First-principles data

At the r2SCAN + T-matrix and Boltzmann transport level, Co on C's site in C [Fd-3m] (charge -2, 3 unpaired electrons, no free-carrier scattering, 1e20 defects/cm³) (remark: this method missed its lab check on dopants that give free carriers; leaves out scattering by the defect's spin or reorientation) shows a mean phonon-defect scattering rate from the mass change alone (4 THz) of 0.83 ns⁻¹, a mean phonon-defect scattering rate from the mass change alone (6 THz) of 6.3 ns⁻¹, a mean phonon-defect scattering rate from the mass change alone (8 THz) of 42 ns⁻¹, a mean phonon-defect scattering rate from the mass change alone (12 THz) of 350 ns⁻¹, a mean phonon-defect scattering rate from the mass change alone (16 THz) of 86 ns⁻¹ and a mean phonon-defect scattering rate from the mass change alone (24 THz) of 74 ns⁻¹.